{"compound": "Al5B2P2Sb5", "space_group": "R3m", "method": "r2SCAN meta-GGA", "atomic volume [Å3/atom]": 23.9}